crystal, space group, case, method, remark, formation energy E_f [eV]
CaCuIn4, P21/m, "neutral In-on-Cu antisite, 24-atom cell, from the pure elements", mBEEF, doubtful: it includes the strain energy of another functional's geometry, 1.20
Cs2LiCoC6N6, Fm-3m, "neutral C vacancy, 32-atom cell, from the pure elements", TM, doubtful: it includes the strain energy of another functional's geometry, 2.69